Computed values

1. Sc3IrZn2 [I4/mmm], -1% biaxial strain in the (001) plane: PET-OMat-S (machine-learned potential) volume 17.8 Å³ per atom
2. Ba$_{2}$GeS$_{3}$ [C2/c]: r²SCAN volume 29.6 Å³ per atom